Calculated properties

When Ag at the Ir(111)/TiN(111) coincidence interface with Ti-terminated TiN (most favorable segregation site, 1 solute per 1.02 nm², supercell with 16:13 surface cells, rotation angle 13.9°, in-plane strains in TiN of 0.8% and 0.8%) is calculated with r2SCAN (remark: an idealized interface, with no sites tried inside the TiN), the shortest Ag-Ir distance from the solute is 2.75 Å, the Bader charge of the Ag solute is 0.19 e, the on-site moment of the Ag solute by Hirshfeld population analysis is 0.00 Bohr magnetons and the Voronoi volume of the Ag solute is 15.4 Å^3.